Calculated properties

| Compound | Symmetry | System | Theory | Remark | Specific surface energy [J m-2] | measured |
|---|---|---|---|---|---|---|
| RuIrZnSn | P4mm | (110) surface, 4.4 Å film | PET-MAD-S 1.6 (machine-learned potential) | - | 1.4 | - |
| beta-strontium disilicide | - | (110) surface, 14.0 Å film | PBEsol | - | 0.8 | - |
| Mg2Cd2HgTeSe4 | C2, #5 | (100) surface, 4.8 Å film | optB88-vdW | doubtful: it includes the strain energy of another functional's geometry | 0.7 | - |
| InTiF4 | P-43m, #215 | (110) surface, 7.3 Å film | PBE | doubtful: the cells may differ in a second way, such as a distortion that only some of them made, so their differences needn't come from the stated change | 0.0 | - |
| AlCu | R-3m, #166 | (10-11) surface, 9.6 Å film | rev-vdW-DF2 | doubtful: it includes the strain energy of another functional's geometry | 1.1 | - |
| MgZnO2 | Pmc21 | (010) surface, 22.4 Å film | PBEsol+D3(BJ) | doubtful: it includes the strain energy of another functional's geometry | 1.6 | - |
| B2 CoAl | Pm-3m | (110) surface, 4.0 Å film | PBEsol | doubtful: it includes the strain energy of another functional's geometry | 2.7 | - |
| CdSiN2 | R3m, #160 | (11-20) surface, 4.7 Å film | PBEsol | - | 0.9 | - |
| half-Heusler NiMnSb | F-43m, #216 | (110) surface, 6.3 Å film | MACE-MPA-0 (machine-learned potential) | - | 1.1 | - |
| O'3-sodium nickel dioxide | C2/m, #12 | (100) surface, 10.0 Å film | PBEsol | - | 1.0 | - |
| Hf4N3 | I4/mmm, #139 | (100) surface, 11.2 Å film | r2SCAN+D3(BJ) | - | 2.0 | - |
| CuPt-ordered In2PAs | - | (11-20) surface, 10.6 Å film | revPBE | doubtful: it includes the strain energy of another functional's geometry | 0.4 | - |
| InAlN2 | I-42d, #122 | (110) surface, 5.0 Å film | PBE | - | 1.7 | - |
| SrCuP | P63/mmc | (11-20) surface, 4.1 Å film | r2SCAN | doubtful: it includes the strain energy of another functional's geometry | 0.9 | - |
| Na2LiGaAs2 | Cmce, #64 | (110) surface, 9.2 Å film | LDA | doubtful: it includes the strain energy of another functional's geometry | 0.7 | - |
| hcp aluminium | - | (10-10) surface, 12.3 Å film | PBEsol | - | 1.0 | Al (Fm-3m): mean surface energy = 1.08 J/m² (polycrystal) |
| PtNi2CuAl6 | P3m1, #156 | (11-20) surface, 8.2 Å film | PET-OMat-S (machine-learned potential) | - | 1.4 | - |
| InAl4 | I4/mmm, #139 | (110) surface, 4.2 Å film | PET-OMat-S (machine-learned potential) | - | 0.7 | - |
| GaAlN2 | P3m1, #156 | (11-20) surface, 6.3 Å film | PET-MAD-S 1.6 (machine-learned potential) | - | 2.2 | - |
| PdAuSn6Bi2 | P2 | (001) surface, 5.9 Å film | r2SCAN | doubtful: it includes the strain energy of another functional's geometry | 0.3 | - |
| ZrTaIr2Si2 | Pmn21, #31 | (100) surface, 5.8 Å film | MACE-MPA-0 (machine-learned potential) | - | 2.5 | - |
| elemental potassium (K) | Im-3m, #229 | (110) surface, 7.5 Å film | PBE | - | 0.1 | K (Im-3m): mean surface energy = 0.12 J/m² |
| Al2InGa3Sb6 | Cm, #8 | (010) surface, 13.1 Å film | r2SCAN | - | 0.6 | - |
| TiNb2CN2 | Imm2, #44 | (010) surface, 8.7 Å film | LDA | doubtful: it includes the strain energy of another functional's geometry | 1.9 | - |
| GaAl2P3 | P3m1 | (11-20) surface, 9.6 Å film | PBEsol | doubtful: it includes the strain energy of another functional's geometry | 1.0 | - |
| ZrTi4N5 | I4/m, #87 | (001) surface, 4.3 Å film | PET-OMat-S (machine-learned potential) | - | 1.1 | - |
| YRh2Ge2 | I4/mmm, #139 | (100) surface, 6.1 Å film | PBEsol | - | 1.9 | - |
| Mg2SSe | R-3m, #166 | (11-20) surface, 3.8 Å film | RPBE | - | 0.5 | - |
| LiMoC2 | R-3m, #166 | (11-20) surface, 4.6 Å film | r2SCAN | - | 1.7 | - |
| Ni2SSe | P-6m2, #187 | (11-20) surface, 5.3 Å film | PET-OMat-S (machine-learned potential) | - | 0.4 | - |
| InGaPAs | R3m, #160 | (11-20) surface, 12.4 Å film | PBE+D3(BJ) | doubtful: it includes the strain energy of another functional's geometry | 0.8 | - |
| MoRuP | P-62m, #189 | (10-10) surface, 10.5 Å film | PET-OMat-S (machine-learned potential) | - | 2.5 | - |